First-principles data

compound  space group  system  functional  result
ordered Mg0.25Zn0.5Cd0.25Te  Pm  -  GLLB-SC  electron effective mass m* 0.12 m0
Ca3BBiO3  P63/mmc  -  DFT-r2SCAN  cell volume per atom 18.6 Å³/atom
ordered PtS0.5Se1.5  Cm  at p = 2 GPa  r2SCAN+D3(BJ)  softest optical mode frequency at q = 0 (negative if unstable) 95.58 cm^-1
InLa2Zn3Al4  P-4m2  -  r2SCAN+SOC  heat of formation -0.47 eV per atom